Simulation summary

Crystal; Symmetry; Case; Theory; Remark; Highest-frequency Γ mode without LO–TO splitting [1/cm]
BaCaZn4As4; Cmmm; -; SevenNet-0 (machine-learned potential); without LO-TO splitting; 179
L12 titanium trialuminide; -; [110] axis strained uniaxially by -3%; DFT (PBEsol); without LO-TO splitting; 380
MnSnS₃; P2₁/m; -; PET-OMat-S (machine-learned potential); without LO-TO splitting; 324
ScIn₃O₆; R-3; -; MACE-MPA-0 (machine-learned potential); without LO-TO splitting; 613
InSe; -; sheet; DFT-LDA; without LO-TO splitting; 233
Ga₂Cu₄HfSc; P4/mmm; -; MACE-MPA-0 (machine-learned potential); without LO-TO splitting; 207
Ti₃Y₅N₈; I4/mmm; C2/m ordering, 58% unlike pairs; DFT (PBEsol); without LO-TO splitting; 657
C₂₆H₈I₂F₁₄N₂O₄; P-1; -; SevenNet-l3i5+D3(BJ) (machine-learned potential); without LO-TO splitting; 3176